Calculated properties

corundum-type Rh2O3 (temperature: 300, mass of: Rh, mass: 27.0) was studied in Boltzmann equation in the hybrid HSE06, with Rh's mass set to 27, where its mean lattice thermal conductivity at 300 K by the Boltzmann equation in HSE06, with one element's mass changed equals 115.08 W/(m K), its lattice thermal conductivity in its best direction at 300 K by the Boltzmann equation in HSE06, with one element's mass changed equals 132.14 W/(m K), its lattice thermal conductivity in its worst direction at 300 K by the Boltzmann equation in HSE06, with one element's mass changed equals 106.55 W/(m K), its ratio of the best direction's lattice thermal conductivity to the worst's at 300 K by the Boltzmann equation in HSE06, with one element's mass changed equals 1.24, its mean lattice thermal conductivity with one isotope of each element at 300 K by the Boltzmann equation in HSE06, with one element's mass changed equals 115.72 W/(m K) and its mean width of the phonons, as a share of their frequency, at 300 K by the Boltzmann equation in HSE06, with one element's mass changed equals 0.19 %.
Sc4Zr3O12 [P-1] (temperature: 300, mass of: Sc, mass: 91.2) was studied in Boltzmann equation in the hybrid HSE06, with Sc's mass set to 91.2, where its mean lattice thermal conductivity at 300 K by the Boltzmann equation in HSE06, with one element's mass changed equals 3.25 W/(m K), its lattice thermal conductivity in its best direction at 300 K by the Boltzmann equation in HSE06, with one element's mass changed equals 3.87 W/(m K), its lattice thermal conductivity in its worst direction at 300 K by the Boltzmann equation in HSE06, with one element's mass changed equals 2.84 W/(m K), its ratio of the best direction's lattice thermal conductivity to the worst's at 300 K by the Boltzmann equation in HSE06, with one element's mass changed equals 1.37, its mean lattice thermal conductivity with one isotope of each element at 300 K by the Boltzmann equation in HSE06, with one element's mass changed equals 3.25 W/(m K) and its mean width of the phonons, as a share of their frequency, at 300 K by the Boltzmann equation in HSE06, with one element's mass changed equals 3.68 %.
Within Boltzmann equation in the hybrid HSE06, with Ir's mass set to 40, Cs4IrO4 [C2/m] (temperature: 300, mass of: Ir, mass: 40.0) (remark: without scattering by spins) is found to have a mean lattice thermal conductivity at 300 K by the Boltzmann equation in HSE06, with one element's mass changed of 0.73 W/(m K), a lattice thermal conductivity in its best direction at 300 K by the Boltzmann equation in HSE06, with one element's mass changed of 0.89 W/(m K), a lattice thermal conductivity in its worst direction at 300 K by the Boltzmann equation in HSE06, with one element's mass changed of 0.45 W/(m K), a ratio of the best direction's lattice thermal conductivity to the worst's at 300 K by the Boltzmann equation in HSE06, with one element's mass changed of 1.96, a mean lattice thermal conductivity with one isotope of each element at 300 K by the Boltzmann equation in HSE06, with one element's mass changed of 0.73 W/(m K) and a lattice thermal conductivity along a at 300 K by the Boltzmann equation in HSE06, with one element's mass changed of 0.56 W/(m K).
VO [Pmmn] (temperature: 300, mass of: O, mass: 51.0) was studied in Boltzmann equation in the hybrid HSE06, with O's mass set to 51 (remark: without scattering by spins), where its mean lattice thermal conductivity at 300 K by the Boltzmann equation in HSE06, with one element's mass changed equals 63.28 W/(m K), its lattice thermal conductivity in its best direction at 300 K by the Boltzmann equation in HSE06, with one element's mass changed equals 76.09 W/(m K), its lattice thermal conductivity in its worst direction at 300 K by the Boltzmann equation in HSE06, with one element's mass changed equals 54.58 W/(m K), its ratio of the best direction's lattice thermal conductivity to the worst's at 300 K by the Boltzmann equation in HSE06, with one element's mass changed equals 1.39, its mean lattice thermal conductivity with one isotope of each element at 300 K by the Boltzmann equation in HSE06, with one element's mass changed equals 63.74 W/(m K) and its lattice thermal conductivity along a at 300 K by the Boltzmann equation in HSE06, with one element's mass changed equals 76.09 W/(m K).
Within Boltzmann equation in the hybrid HSE06, with Cd's mass set to 200.6, Cd3SeS2 [Imm2] (temperature: 300, grain: 20, mass of: Cd, mass: 200.6) is found to have a mean lattice thermal conductivity at 300 K by the Boltzmann equation in HSE06, with one element's mass changed of 9.61 W/(m K), a lattice thermal conductivity in its best direction at 300 K by the Boltzmann equation in HSE06, with one element's mass changed of 9.90 W/(m K), a lattice thermal conductivity in its worst direction at 300 K by the Boltzmann equation in HSE06, with one element's mass changed of 9.28 W/(m K), a ratio of the best direction's lattice thermal conductivity to the worst's at 300 K by the Boltzmann equation in HSE06, with one element's mass changed of 1.07, a mean lattice thermal conductivity with one isotope of each element at 300 K by the Boltzmann equation in HSE06, with one element's mass changed of 9.99 W/(m K) and a mean width of the phonons, as a share of their frequency, at 300 K by the Boltzmann equation in HSE06, with one element's mass changed of 0.87 %.
Within Boltzmann equation in the hybrid HSE06, with Pb's mass set to 118.7, PbGa4O8 [C2/m] (temperature: 300, mass of: Pb, mass: 118.7) is found to have a mean lattice thermal conductivity at 300 K by the Boltzmann equation in HSE06, with one element's mass changed of 9.33 W/(m K), a lattice thermal conductivity in its best direction at 300 K by the Boltzmann equation in HSE06, with one element's mass changed of 12.75 W/(m K), a lattice thermal conductivity in its worst direction at 300 K by the Boltzmann equation in HSE06, with one element's mass changed of 6.21 W/(m K), a ratio of the best direction's lattice thermal conductivity to the worst's at 300 K by the Boltzmann equation in HSE06, with one element's mass changed of 2.05, a mean lattice thermal conductivity with one isotope of each element at 300 K by the Boltzmann equation in HSE06, with one element's mass changed of 9.38 W/(m K) and a mean width of the phonons, as a share of their frequency, at 300 K by the Boltzmann equation in HSE06, with one element's mass changed of 1.80 %.
Zn4Se3S [P-43m] (temperature: 300, grain: 20, mass of: S, mass: 16.0) was studied in Boltzmann equation in the hybrid HSE06, with S's mass set to 16, where its mean lattice thermal conductivity at 300 K by the Boltzmann equation in HSE06, with one element's mass changed equals 16.32 W/(m K), its lattice thermal conductivity in its best direction at 300 K by the Boltzmann equation in HSE06, with one element's mass changed equals 16.32 W/(m K), its lattice thermal conductivity in its worst direction at 300 K by the Boltzmann equation in HSE06, with one element's mass changed equals 16.32 W/(m K), its ratio of the best direction's lattice thermal conductivity to the worst's at 300 K by the Boltzmann equation in HSE06, with one element's mass changed equals 1.00, its mean lattice thermal conductivity with one isotope of each element at 300 K by the Boltzmann equation in HSE06, with one element's mass changed equals 17.28 W/(m K) and its mean width of the phonons, as a share of their frequency, at 300 K by the Boltzmann equation in HSE06, with one element's mass changed equals 0.84 %.
Within Boltzmann equation in the hybrid HSE06, with Sn's mass set to 72.6, ordered Sn0.5Si0.5O2 [I-4] (temperature: 300, mass of: Sn, mass: 72.6) is found to have a mean lattice thermal conductivity at 300 K by the Boltzmann equation in HSE06, with one element's mass changed of 2.86 W/(m K), a lattice thermal conductivity in its best direction at 300 K by the Boltzmann equation in HSE06, with one element's mass changed of 3.18 W/(m K), a lattice thermal conductivity in its worst direction at 300 K by the Boltzmann equation in HSE06, with one element's mass changed of 2.22 W/(m K), a ratio of the best direction's lattice thermal conductivity to the worst's at 300 K by the Boltzmann equation in HSE06, with one element's mass changed of 1.43, a mean lattice thermal conductivity with one isotope of each element at 300 K by the Boltzmann equation in HSE06, with one element's mass changed of 2.87 W/(m K) and a mean width of the phonons, as a share of their frequency, at 300 K by the Boltzmann equation in HSE06, with one element's mass changed of 4.23 %.
YWB4 [Pbam] (temperature: 300, mass of: B, mass: 32.0) was studied in Boltzmann equation in the hybrid HSE06, with B's mass set to 32, where its mean lattice thermal conductivity at 300 K by the Boltzmann equation in HSE06, with one element's mass changed equals 23.95 W/(m K), its lattice thermal conductivity in its best direction at 300 K by the Boltzmann equation in HSE06, with one element's mass changed equals 28.08 W/(m K), its lattice thermal conductivity in its worst direction at 300 K by the Boltzmann equation in HSE06, with one element's mass changed equals 20.34 W/(m K), its ratio of the best direction's lattice thermal conductivity to the worst's at 300 K by the Boltzmann equation in HSE06, with one element's mass changed equals 1.38, its mean lattice thermal conductivity with one isotope of each element at 300 K by the Boltzmann equation in HSE06, with one element's mass changed equals 25.40 W/(m K) and its mean width of the phonons, as a share of their frequency, at 300 K by the Boltzmann equation in HSE06, with one element's mass changed equals 0.32 %.
LiCaAs [Pnma] (temperature: 300, mass of: Li, mass: 24.0) was studied in Boltzmann equation in the hybrid HSE06, with Li's mass set to 24, where its mean lattice thermal conductivity at 300 K by the Boltzmann equation in HSE06, with one element's mass changed equals 3.69 W/(m K), its lattice thermal conductivity in its best direction at 300 K by the Boltzmann equation in HSE06, with one element's mass changed equals 4.47 W/(m K), its lattice thermal conductivity in its worst direction at 300 K by the Boltzmann equation in HSE06, with one element's mass changed equals 3.20 W/(m K), its ratio of the best direction's lattice thermal conductivity to the worst's at 300 K by the Boltzmann equation in HSE06, with one element's mass changed equals 1.40, its mean lattice thermal conductivity with one isotope of each element at 300 K by the Boltzmann equation in HSE06, with one element's mass changed equals 3.81 W/(m K) and its mean width of the phonons, as a share of their frequency, at 300 K by the Boltzmann equation in HSE06, with one element's mass changed equals 1.20 %.
Within Boltzmann equation in the hybrid HSE06, with Ge's mass set to 28.1, wurtzite-derived MgGeN2 (temperature: 300, mass of: Ge, mass: 28.1) is found to have a mean lattice thermal conductivity at 300 K by the Boltzmann equation in HSE06, with one element's mass changed of 77.83 W/(m K), a lattice thermal conductivity in its best direction at 300 K by the Boltzmann equation in HSE06, with one element's mass changed of 79.46 W/(m K), a lattice thermal conductivity in its worst direction at 300 K by the Boltzmann equation in HSE06, with one element's mass changed of 76.68 W/(m K), a ratio of the best direction's lattice thermal conductivity to the worst's at 300 K by the Boltzmann equation in HSE06, with one element's mass changed of 1.04, a mean lattice thermal conductivity with one isotope of each element at 300 K by the Boltzmann equation in HSE06, with one element's mass changed of 83.83 W/(m K) and a mean width of the phonons, as a share of their frequency, at 300 K by the Boltzmann equation in HSE06, with one element's mass changed of 0.36 %.
Within Boltzmann equation in the hybrid HSE06, with Ca's mass set to 300, Ca2Ni3O8 [C2/m] (temperature: 300, mass of: Ca, mass: 300.0) is found to have a mean lattice thermal conductivity at 300 K by the Boltzmann equation in HSE06, with one element's mass changed of 12.08 W/(m K), a lattice thermal conductivity in its best direction at 300 K by the Boltzmann equation in HSE06, with one element's mass changed of 14.40 W/(m K), a lattice thermal conductivity in its worst direction at 300 K by the Boltzmann equation in HSE06, with one element's mass changed of 9.67 W/(m K), a ratio of the best direction's lattice thermal conductivity to the worst's at 300 K by the Boltzmann equation in HSE06, with one element's mass changed of 1.49, a mean lattice thermal conductivity with one isotope of each element at 300 K by the Boltzmann equation in HSE06, with one element's mass changed of 12.60 W/(m K) and a mean width of the phonons, as a share of their frequency, at 300 K by the Boltzmann equation in HSE06, with one element's mass changed of 0.76 %.